Calculated properties

r2SCAN meta-GGA gives sodium hexafluoroarsenate(V) (#225) (remark: without LO-TO splitting) a highest zone-center phonon frequency of 681 cm⁻¹.